| crystal | symmetry | system | method | HSE06 diffusion barrier for interstitial copper along the most favourable path [eV] |
|---|---|---|---|---|
| CaBiO$_3$ | R3 | ion: Cu, by: interstitial, directions: 1 | a search for hops corrected in HSE06 (with a learned potential, which alone relaxed some or all structures) | 0.674 |
| BiGaO$_3$ | Pcca | - | HSE06 (on a learned potential's structures, which DFT didn't relax again where its forces were small, with any size correction from that potential's own relaxations, and in HSE06's lattice) | 0.366 |
| Sc2Ti2O7 | C2/m | - | a search for hops corrected in HSE06 (with a learned potential, which alone relaxed some or all structures) | 0.392 |
| Ni2NbBO6 | Pnma | - | a search for hops corrected in HSE06 (with a learned potential, which alone relaxed some or all structures) | 0.885 |
| Rb2Cr2O7 | P-1 | - | a search for hops corrected in HSE06 (with a learned potential, which alone relaxed some or all structures) | 0.512 |
| Ba4Ta2O9 | P63/m | - | HSE06 (on a learned potential's structures, which DFT didn't relax again where its forces were small, with any size correction from that potential's own relaxations, and in HSE06's lattice) | 1.579 |
| pyrochlore gadolinium titanate | - | - | HSE06 (on a learned potential's structures, which DFT didn't relax again where its forces were small, with any size correction from that potential's own relaxations, and in HSE06's lattice) | 1.417 |
| Ti$_8$O$_{13}$ | R$\bar{3}$ | - | a search for hops corrected in HSE06 (with a learned potential, which alone relaxed some or all structures) | 0.83 |